Calculated properties

With RPBE ΔSCF on r²SCAN+rVV10 geometries, we obtain for a C atom (bonded to H, 2 C and Zr) of intact adsorbed ZrCp(NMe2)3 on bare CoSi2(111), ending in a Si-Co-Si trilayer (coverage 0.91 per nm²) (remark: not checked against measurements; partly dissociated, with a bond stretched by over 18%; a charge-transfer final state, so the main line may lie higher) a core-level C 1s binding-energy shift (relative to C bonded to H, 2 C and Zr in gaseous ZrCp(NMe2)3, after adding the adsorbate-free surface's work function) of -0.71 eV.
With HSE06 ΔSCF on r²SCAN geometries, we obtain for a defect pair of Ti at the Si position and a C self-interstitial in 4H-SiC (4H polytype, charge 0, on the Si site with 4 C at 1.88 to 1.89 Å and the C site with 4 Si at 1.89 Å, atom: C with 3 Si at 1.83 Å and 1 Ti at 2.06 Å, 2.1 Å from the defect) (remark: such values missed their lab check) a C 1s XPS chemical shift vs. the equivalent site in the defect-free crystal of -1.04 eV and a C 1s core-level binding energy shift relative to the average over C sites in the perfect crystal of -1.06 eV.
Calculations on a C atom (in C8H25N4Sn; bonded to 3 H and N; one of 8 alike) of reacted Sn(NMe2)4 (turned into C8H25N4Sn (with H from the slab, on Hf and O)) on monoclinic HfO<sub>2</sub>(001) hydroxylated to 7.6 bridged OH groups/nm² (surface coverage 0.95 nm⁻²) with HSE06 ΔSCF on r²SCAN+rVV10 geometries (remark: not checked against measurements; other products may be lower) yield a C 1s XPS peak shift in binding energy, referenced to the C site bonded to 3 H and N in the gas-phase TDMASn precursor of 0.01 eV.
Calculations on a C atom (in C4H12N2Zr; bonded to 3 H and N; one of 4 alike) of the adsorbed product of the step O-H* + O-Zr(NMe2)3* → (O)2Zr(NMe2)2* + HNMe2 (earlier: Zr(NMe2)4 binds at O-H and loses NMe2 as HNMe2) on monoclinic ZrO<sub>2</sub>(-111) hydroxylated to 4.5 bridged OH groups/nm² (surface coverage 0.75 nm⁻²) with HSE06 ΔSCF on r²SCAN+rVV10 geometries (remark: not checked against measurements; the product may have lower forms) yield a C 1s core-level binding-energy shift relative to C bonded to 3 H and N in gaseous Zr(NMe2)4, averaged over 8 such atoms of -0.82 eV.
Calculations on a C atom (in C5H5; bonded to H and 2 C; one of 4 alike) of reacted MgCp2 (split into C5H5Mg (on N and Si) and C5H5 (on Si)) on bare (0001) β-Si<sub>3</sub>N<sub>4</sub> (surface coverage 0.67 nm⁻²) with r²SCAN ΔSCF on r²SCAN+rVV10 geometries (remark: not checked against measurements; the surface is metastable, as it has a lower form; other products may be lower) yield a C 1s binding energy shift relative to C bonded to H, 2 C and Mg in gas-phase MgCp2 of -0.41 eV, an initial-state component of the C 1s core-level binding energy shift, referenced to C bonded to H, 2 C and Mg in isolated gas-phase MgCp2 of 0.56 eV and a final-state (screening) contribution to the C 1s binding-energy shift relative to C bonded to H, 2 C and Mg in gaseous MgCp2 of -0.97 eV.
With r²SCAN ΔSCF on r²SCAN+rVV10 geometries, we obtain for a C atom (bonded to O and 2 C, and to Pt of the surface) of intact adsorbed acetylacetone (enol) on clean Pt(111) (surface coverage 0.94 nm⁻²) (remark: not checked against measurements) a core-level C 1s binding-energy shift (relative to C bonded to O and 2 C in gaseous Hacac, 1.25, 1.43 and 1.50 Å from its heavy neighbours, after adding the adsorbate-free surface's work function) of -1.77 eV, an initial-state part of the C 1s shift (relative to C bonded to O and 2 C in gaseous Hacac, 1.25, 1.43 and 1.50 Å from its heavy neighbours, after adding the adsorbate-free surface's work function) of 1.47 eV and a final-state (screening) part of the C 1s shift (relative to C bonded to O and 2 C in gaseous Hacac, 1.25, 1.43 and 1.50 Å from its heavy neighbours, after adding the adsorbate-free surface's work function) of -3.24 eV.
Calculations on a C atom (in a molecule with no bond to the surface; bonded to 2 H, N and C) of intact adsorbed HNEtMe on amorphous SiO<sub>2</sub> with 4.1 OH groups/nm² (surface coverage 0.69 nm⁻²) with HSE06 ΔSCF on r²SCAN+rVV10 geometries (remark: not checked against measurements; one small patch, and a learned potential made the glass; the surface is metastable, as it has a lower form; at best metastable, as a reacted form is lower) yield a core-level C 1s binding-energy shift (relative to C bonded to 2 H, N and C in gaseous HNEtMe) of 0.13 eV.
Calculations on a C atom (bonded to 4 Si at 1.86 to 1.93 Å; 2.1 Å from the defect's centre; 6.3 Å into the 4H-SiC from the interface at the Si face (0001) of 4H-SiC) at a Si vacancy (charge -2; 5.8 Å into the 4H-SiC from the interface at the Si face (0001) of 4H-SiC) in a stack of SiO<sub>2</sub>/4H-SiC structure with polar interfaces with PBEsol ΔSCF on HSE06 geometries (remark: atoms' shifts narrowly missed their lab check; one small model of the interface) yield a XPS binding-energy shift of C 1s from the same atom's defect-free value of -1.18 eV, a C 1s chemical shift due to initial-state effects, relative to the same atom in the defect-free system of -1.11 eV and a final-state component of the C 1s CLS vs. the same atom in the defect-free cell of -0.07 eV.
With PBEsol ΔSCF on r²SCAN+rVV10 geometries, we obtain for a C atom (bonded to H, N and C, and to Si of the surface) of intact adsorbed pyrrole on bare NiSi(010), in the setting Pnma, whose b is the shortest axis (coverage 0.89 per nm²) (remark: not checked against measurements; the thin slab distorts; the surface is metastable, as it has a lower form) a core-level C 1s binding-energy shift (relative to C bonded to H, N and C in gaseous pyrrole, after adding the adsorbate-free surface's work function) of -0.58 eV.
With r²SCAN ΔSCF on r²SCAN+rVV10 geometries, we obtain for a C atom (bonded to H, O and 2 C) of intact adsorbed iPrOH on clean anatase-TiO<sub>2</sub>(101) slab (surface coverage 0.86 nm⁻²) (remark: not checked against measurements) a C 1s binding energy shift with respect to C bonded to H, O and 2 C in the free isopropanol molecule of -0.15 eV, an initial-state part of the C 1s shift (relative to C bonded to H, O and 2 C in gaseous iPrOH) of 1.13 eV and a final-state (screening) part of the C 1s shift (relative to C bonded to H, O and 2 C in gaseous iPrOH) of -1.28 eV.
Calculations on a C atom (in C4H10Al; bonded to 2 H, C and Al; one of 2 alike) of the adsorbed product of the step O-H* + AlEt3 → O-AlEt2* + C2H6 on hydroxyl-covered hexagonal La<sub>2</sub>O<sub>3</sub>(0001) bearing 10.0 OH groups per square nanometer (surface coverage 0.83 nm⁻²) with PBEsol ΔSCF on r²SCAN+rVV10 geometries (remark: not checked against measurements; one of several forms of this termination; the surface is metastable, as it has a lower form; the product may have lower forms; a little less sure, as it converged slowly) yield a XPS chemical shift of C 1s with respect to C bound to 2 H, C and Al in gaseous triethylaluminium of -1.98 eV.
With PBEsol ΔSCF on r²SCAN geometries, we obtain for C on P's site next to C on P's site in zinc-blende InP (F-43m) (charge +2, atom: C with 1 C at 1.26 Å and 3 In at 2.35 to 2.53 Å, part of the defect) (remark: such values missed their lab check; one k-point can split like atoms by about 0.3 eV) a C 1s XPS chemical shift vs. C on the P site (q = -1) of 1.77 eV.
Calculations on a C atom (bonded to 2 H, C and Al, and to Ga of the surface) of intact adsorbed AlEt3 on clean (110)-oriented GaAs surface (surface coverage 0.74 nm⁻²) with r²SCAN ΔSCF on r²SCAN+rVV10 geometries (remark: not checked against measurements; partly dissociated, with a bond stretched by over 18%) yield a XPS chemical shift of C 1s with respect to C bound to 2 H, C and Al in gaseous triethylaluminium of -0.28 eV, an initial-state effect on the C 1s BE shift, referenced to C with 2 H, C and Al neighbours in gas-phase triethylaluminium of 1.91 eV and a carbon 1s core-level shift, final-state component, relative to C bonded to 2 H, C and Al in gaseous triethylaluminum (TEAl) of -2.19 eV.
Calculations on a C atom (in C3H8HfN; bonded to 3 H and N) of the adsorbed product of the step O-H* + (O)2Hf(NEtMe)2* → (O)3Hf(NEtMe)* + HNEtMe (earlier: Hf(NEtMe)4 binds at O-H and loses NEtMe as HNEtMe, then the grafted group loses NEtMe as HNEtMe to another O-H) on (0001)-oriented α-Al<sub>2</sub>O<sub>3</sub> with its surface hydroxylated to 15.3 bridging OH per nm² (surface coverage 0.73 nm⁻²) with PBEsol ΔSCF on r²SCAN+rVV10 geometries (remark: not checked against measurements; the product may have lower forms) yield a C 1s CLS referenced to C bonded to 3 H and N in free Hf(NMeEt)4, average of 4 like atoms of -1.02 eV.
With PBEsol ΔSCF on r²SCAN+rVV10 geometries, we obtain for a C atom (bonded to 3 H and N) of intact adsorbed MeNH2 on Ru(0001), with a quarter layer of O in hcp hollows (2×2) (coverage 0.99 per nm²) (remark: not checked against measurements) a core-level C 1s binding-energy shift (relative to C bonded to 3 H and N in gaseous MeNH2, after adding the adsorbate-free surface's work function) of -0.75 eV.
Calculations on a C atom (in CO; bonded to O, and to 3 Ti of the surface) of reacted Mo(CO)6 (split into C4MoO4 (on Ti), C (on Ti), O (on Ti) and CO (on Ti)) on bare Ti(0001) (coverage 0.84 per nm²) with r²SCAN ΔSCF on r²SCAN+rVV10 geometries (remark: not checked against measurements; other products may be lower) yield a C 1s core-level shift (work function of the adsorbate-free surface added) with respect to C bound to O and Mo in gaseous molybdenum hexacarbonyl of -5.22 eV, an initial-state part of the C 1s shift (relative to C bonded to O and Mo in gaseous hexacarbonylmolybdenum, after adding the adsorbate-free surface's work function) of -1.66 eV and a final-state (screening) part of the C 1s shift (relative to C bonded to O and Mo in gaseous hexacarbonylmolybdenum, after adding the adsorbate-free surface's work function) of -3.56 eV.
Calculations on a C atom (in CH3; bonded to 3 H, and to 3 Co of the surface) of the adsorbed product of the step NMe2* → NMe* + CH3* (earlier: NMe2 is adsorbed alone) on clean Co(0001) (surface coverage 1.19 nm⁻²) with RPBE ΔSCF on r²SCAN+rVV10 geometries (remark: not checked against measurements; the product may have lower forms) yield a core-level C 1s binding-energy shift (relative to C bonded to 3 H and N in gaseous HNMe2, after adding the adsorbate-free surface's work function) of -2.66 eV.
With RPBE ΔSCF on r²SCAN+rVV10 geometries, we obtain for a C atom (bonded to 3 H and C; C-C 1.52 Å; one of 2 alike) of intact adsorbed tBuNH2 on Ir(111), with a quarter layer of O in fcc hollows (2×2) (coverage 0.98 per nm²) (remark: not checked against measurements) a core-level C 1s binding-energy shift (relative to C bonded to 3 H and C in gaseous tBuNH2, after adding the adsorbate-free surface's work function) of -0.42 eV.
Calculations on a C atom (bonded to H and 2 C, and to Pd of the surface) of intact adsorbed hexafluoroacetylacetone (enol) on clean Pd(111) (surface coverage 0.95 nm⁻²) with PBEsol ΔSCF on r²SCAN+rVV10 geometries (remark: not checked against measurements) yield a core-level C 1s binding-energy shift (relative to C bonded to H and 2 C in gaseous Hhfac, after adding the adsorbate-free surface's work function) of -2.03 eV.
With PBEsol ΔSCF on r²SCAN+rVV10 geometries, we obtain for a C atom (bonded to H, N and C; one of 2 alike) of intact adsorbed pyridine on clean (10-10)-oriented GaN surface (surface coverage 1.01 nm⁻²) (remark: not checked against measurements; less sure, as electrons probably drifted into a level that the hole pulls down) a C 1s CLS vs. C bound to H, N and another C in gas-phase C5H5N of 0.00 eV.
With r²SCAN ΔSCF on r²SCAN+rVV10 geometries, we obtain for a C atom (in C2H5; bonded to 3 H and C) of reacted ZnEt2 (split into C2H5Zn (on Ge and O) and C2H5 (on Si)) on Si<sub>0.5</sub>Ge<sub>0.5</sub>(100) with OH and H coadsorbed at the Si and Ge sites, respectively, of every dimer, on alternate sides of the row (surface coverage 0.82 nm⁻²) (remark: not checked against measurements; one random arrangement of the alloy; other products may be lower) a C 1s BE shift relative to C bonded to 3 H and C in isolated gas-phase DEZ of -1.31 eV, an initial-state part of the C 1s shift (relative to C bonded to 3 H and C in gaseous ZnEt2) of 0.44 eV and a ΔBE_fs of C 1s referenced to C bonded to 3 H and C in gaseous ZnEt2 of -1.75 eV.
With RPBE ΔSCF on r²SCAN+rVV10 geometries, we obtain for a C atom (in C4H10N; bonded to 3 H and C; one of 3 alike) of the adsorbed product of the step SiH2(NHtBu)2 → SiH2(NHtBu)* + NHtBu* on clean (100)-oriented TiN surface (surface coverage 0.86 nm⁻²) (remark: not checked against measurements; the program warned about the relaxation's electronic state; the product may have lower forms; the hole is probably overscreened in this small cell) a core-level C 1s binding-energy shift (relative to C bonded to 3 H and C in gaseous SiH2(NHtBu)2, after adding the adsorbate-free surface's work function) of -1.64 eV.
With HSE06 ΔSCF on r²SCAN+rVV10 geometries, we obtain for a C atom (bonded to 2 H, O and C) of intact adsorbed EtOH on bare wurtzite ZnO(10-10) (coverage 0.75 per nm²) (remark: not checked against measurements) a C 1s BE shift vs. the C bonded to C, O and 2 H in ethanol vapour of -0.27 eV.
Calculations on a C atom (in C2H6In; bonded to 3 H and In; one of 2 alike) of reacted InMe3 (split into C2H7InO (with OH from the slab, with no bond to the surface) and CH3 (on Si)) on (111) face of silicon in which each topmost atom carries one OH (surface coverage 0.87 nm⁻²) with r²SCAN ΔSCF on r²SCAN+rVV10 geometries (remark: not checked against measurements; an idealized termination; other products may be lower) yield a C 1s core-level shift relative to C bonded to 3 H and In in gas-phase InMe3 of -0.37 eV, a ΔE<sub>IS</sub>(C 1s) relative to C bonded to 3 H and In in gaseous InMe3 of 0.71 eV and a relaxation contribution to the C 1s BE shift relative to C bonded to 3 H and In in the free InMe3 molecule of -1.08 eV.
With HSE06 ΔSCF on r²SCAN+rVV10 geometries, we obtain for a C atom (bonded to 2 H, C and Ga, and to Al of the surface) of intact adsorbed GaEt3 on clean (10-10)-oriented AlN surface (surface coverage 1.08 nm⁻²) (remark: not checked against measurements; at best metastable, as a reacted form is lower) a ΔE<sub>B</sub>(C 1s) vs. C bonded to 2 H, C and Ga in the free GaEt3 molecule of -0.46 eV.
Calculations on a C atom (bonded to H and 2 C, and to Ru and Al of the surface) of intact adsorbed CoCp2 on clean (110)-oriented RuAl surface (surface coverage 1.00 nm⁻²) with RPBE ΔSCF on r²SCAN+rVV10 geometries (remark: not checked against measurements; partly dissociated, with a bond stretched by over 18%; may be in another magnetic state; at best metastable, as a reacted form is lower) yield a C 1s BE shift from C with 4 bonded H neighbors in CH<sub>4</sub> vapor (WF of the adsorbate-free surface added) of -2.15 eV.
Calculations on a C atom (in C6H18N3Ti; bonded to 3 H and N; one of 6 alike) of the adsorbed product of the step Ti(NMe2)4 → Ti(NMe2)3* + NMe2* on clean W(110) (surface coverage 0.88 nm⁻²) with PBEsol ΔSCF on r²SCAN+rVV10 geometries (remark: not checked against measurements; the product may have lower forms) yield a core-level C 1s binding-energy shift (relative to C bonded to 3 H and N in gaseous Ti(NMe2)4, a mean over 8 such atoms, after adding the adsorbate-free surface's work function) of -0.67 eV.
Calculations on a C atom (in C8H19N2OW; bonded to N and 3 C; one of 2 alike) of the adsorbed product of the step O-W(NtBu)2(NMe2)* + H2O → O-W(NtBu)2(OH)* + HNMe2 (earlier: W(NtBu)2(NMe2)2 binds at O-H and loses NMe2 as HNMe2) on amorphous InGaZnO<sub>4</sub> with 6.9 OH groups/nm² (surface coverage 0.86 nm⁻²) with PBEsol ΔSCF on r²SCAN+rVV10 geometries (remark: not checked against measurements; one small patch, and a learned potential made the glass; the surface is metastable, as it has a lower form; the product may have lower forms) yield a core-level C 1s binding-energy shift (relative to C bonded to N and 3 C in gaseous W(NtBu)2(NMe2)2) of -0.33 eV.
With CCSD(T) with a fixed core hole on r²SCAN+rVV10 geometries, we obtain for a C atom (bonded to 2 H, N and C) of gaseous butylamine (BuNH2) (isolated molecule) a C 1s BE shift from C with 4 bonded H neighbors in CH<sub>4</sub> vapor of 0.41 eV.
Calculations on a C atom (in C8H8O2Ru; bonded to H, 2 C and Ru; one of 4 alike) of reacted tricarbonyl(1,3-cyclohexadiene)ruthenium (split into C8H8O2Ru (on Cu) and CO (on Cu)) on clean Cu(111) (surface coverage 1.14 nm⁻²) with r²SCAN ΔSCF on r²SCAN+rVV10 geometries (remark: not checked against measurements; other products may be lower) yield a core-level C 1s binding-energy shift (relative to C bonded to H, 2 C and Ru in gaseous Ru(chd)(CO)3, a mean over 4 such atoms, after adding the adsorbate-free surface's work function) of -1.76 eV, an initial-state part of the C 1s shift (relative to C bonded to H, 2 C and Ru in gaseous Ru(chd)(CO)3, a mean over 4 such atoms, after adding the adsorbate-free surface's work function) of 0.57 eV and a final-state (screening) part of the C 1s shift (relative to C bonded to H, 2 C and Ru in gaseous Ru(chd)(CO)3, a mean over 4 such atoms, after adding the adsorbate-free surface's work function) of -2.33 eV.
With PBEsol ΔSCF on r²SCAN+rVV10 geometries, we obtain for a C atom (in C2H5Ga; bonded to 3 H and C) of the adsorbed product of the step O-H* + O-GaEt2* → (O)2GaEt* + C2H6 (earlier: GaEt3 binds at O-H and loses Et as C2H6) on hydroxylated rutile SnO2(110), with 4.7 terminal OH and 4.7 bridging OH per nm² (coverage 0.78 per nm²) (remark: not checked against measurements; the product may have lower forms) a C 1s XPS chemical shift vs. C bonded to 3 H and one C in gaseous TEGa of -0.78 eV.
With r²SCAN ΔSCF on r²SCAN+rVV10 geometries, we obtain for a C atom (in C6MoO6; bonded to O and Mo; one of 2 alike) of reacted Mo(CO)6 (split into C5MoO5 (on Ta) and CO (on Ta)) on bare θ-TaN(0001), ending in Ta (surface coverage 1.12 nm⁻²) (remark: not checked against measurements; the surface is metastable, as it has a lower form; other products may be lower) a C 1s core-level shift (work function of the adsorbate-free surface added) with respect to C bound to O and Mo in gaseous molybdenum hexacarbonyl of -2.63 eV, an initial-state part of the C 1s shift (relative to C bonded to O and Mo in gaseous hexacarbonylmolybdenum, after adding the adsorbate-free surface's work function) of 0.22 eV and a final-state (screening) part of the C 1s shift (relative to C bonded to O and Mo in gaseous hexacarbonylmolybdenum, after adding the adsorbate-free surface's work function) of -2.85 eV.